Calculated properties

crystal  system  method  remark  result
isolated system of one neutral rubidium atom and one neutral niobium atom  energies in the center-of-mass system, collision at zero impact parameter, lowest state found  scalar-relativistic PBE0  not checked against measurements  distance of closest approach (at 1000 eV) 0.642 Å; distance of closest approach (at 3000 eV) 0.4611 Å
alpha-Al<sub>2</sub>O<sub>3</sub>  Al-site Pt (Pt<sub>Al</sub>), q = +1  r2SCAN  -  distance from Pt to O (the 3 nearest O) 1.99 Å; stretching force constant between Pt and O (the 3 nearest O) 16.5 eV/Å²; distance from Pt to O (the 4th to 6th nearest O) 2.00 Å; stretching force constant between Pt and O (the 4th to 6th nearest O) 15.2 eV/Å²
zinc blende GeSi  B interstitial (B<sub>i</sub>), atomically ordered alloy, net magnetization 0 μB/cell (q = +1), 1 μB/cell (q = 0), metastable structure at q = 0  DD-r²SCAN  one charge is never the lowest (negative U)  mass-weighted displacement ΔQ between the charge states (+1/0) 5.87 amu^½ Å; largest displacement of an atom between the charge states (+1/0) 0.56 Å
non-crystalline In–Ga–Zn oxide with [In]:[Ga]:[Zn] = 10:1:1  In atom (neighbours O at 2.08, 2.14, 2.26 and 2.26 Å; H at 1.76 Å; nearest metal In at 3.26 Å; 1.76 Å from the defect) at interstitial H (charge -1; as H on metal; nearest metals In at 1.8 Å, In at 2.1 Å, Ga at 2.9 Å, In at 3.6 Å and In at 3.7 Å)  HSE06 ΔSCF on r²SCAN geometries  not checked against measurements; a learned potential made the glass; usually not the lowest form at this charge; without the cell's charged background, about 0.2 eV higher per unit of positive charge  core-level In 3d binding-energy shift (relative to its element's mean in the defect-free film) 0.18 eV
bare Cu(111)  reaction HfCp(NMe2)3 → C11H22HfN3* + H* (by C-H scission; HfCp(NMe2)3 = (cyclopentadienyl)tris(dimethylamido)hafnium), 0.88 nm² cell, gas at 10 Pa  transition-state theory on optB88-vdW//r²SCAN+rVV10  r2SCAN+rVV10 missed its lab check on sticking probabilities; crowded by its periodic images  Arrhenius activation energy of the reaction from the adsorbed state (250 °C) 0.35 eV; log10 of the rate constant of the reaction from the adsorbed state in s⁻¹ (250 °C) 11.6
RhH(CO)* → Rh(CO)* + H* on Rh(111)  -  harmonic transition-state theory on r²SCAN+rVV10//rev-vdW-DF2  the same calculation in rev-vdW-DF2 missed its lab check on barriers; the slab's lower magnetic state isn't used  log10 of the forward rate constant in s⁻¹ (200 °C) 10.4; log10 of the forward rate constant in s⁻¹ (300 °C) 11.0; log10 of the forward rate constant in s⁻¹ (400 °C) 11.4; log10 of the backward rate constant in s⁻¹ (300 °C, per site at unit coverages) 11.3
methylated amorphous SiO<sub>2</sub> with 2.8 Si-CH<sub>3</sub>/nm² and 1.4 OH/nm² (model of SiOCH)  reaction O-[C3H9Si]* + Ta(NtBu)(NMe2)3 → O-Ta(NtBu)(NMe2)2* + [C3H9Si]NMe2 (Ta(NtBu)(NMe2)3 = (tert-butylimido)tris(dimethylamido)tantalum) at a full inhibitor layer of (dimethylamino)trimethylsilane (bound by SiMe3(NMe2) + H* → SiC3H9* + C2H7N; 0.7 per nm²), slab cell with a surface area of 1.45 nm²  optB88-vdW//r²SCAN+rVV10  not checked against measurements; from a constrained structure, not a true saddle; one patch of a glass that a learned potential made; the slab may have a lower form  transition-state energy (relative to the separated reactants) 0.68 eV; activation barrier (from the adsorbed state) 1.96 eV
Mo((CH3)3CN)2(C2H4)Cl adsorbed on Mo(110)  -  rev-vdW-DF2  some starts fell apart, so it may be short-lived  net Bader charge on the adsorbate -1.96 e; work function change on adsorption (one adsorbate per 1.75 nm²) -1.05 eV; highest harmonic wavenumber of the adsorbate 3037 cm-1
gas-phase dissociative ionization e⁻ + BF3(PMe3) → BF3⁺ + PMe3 + 2 e⁻  -  ωB97M-V//ωB97X-D3(BJ)  not checked against measurements  thermochemical threshold energy at 0 K 15.87 eV
V_O complex with 2 N replacing 2 neighboring O, near the a-Al<sub>2</sub>O<sub>3</sub>/a-InGaZnO<sub>4</sub> interface  a-Al<sub>2</sub>O<sub>3</sub> side of interface 1, d = 5.1 Å  TASK  one site in one model; a metastable level in HSE06; the defect moves or rebonds away from this site; includes a wider rearrangement of the stack; the same calculation in HSE06 missed its lab check  transition level above valence band of amorphous InGaZnO4 (+1/0) 1.36 eV
clean Ru(0001) surface  C atom (bonded to 3 H and Si; one of 2 alike) of intact adsorbed SiMe2(NMe2)2, surface coverage 0.99 nm⁻²  r²SCAN ΔSCF on r²SCAN+rVV10 geometries  not checked against measurements  initial-state part of the C 1s shift (relative to C bonded to 3 H and Si in gaseous SiMe2(NMe2)2, after adding the adsorbate-free surface's work function) 2.28 eV
GaN  complex of N-site P and a missing N atom (P<sub>N</sub>–V<sub>N</sub>), charge 0, spin 1/2, about Cs symmetry, nucleus: Ga with 3 N at 1.94 to 1.99 Å, with the most spin, mean of 2 alike  r²SCAN on HSE06 geometries  -  quadrupole coupling eQVzz/h of ⁶⁹Ga 26.3 MHz; net spin on the atom (in its Voronoi cell) 0.162 electrons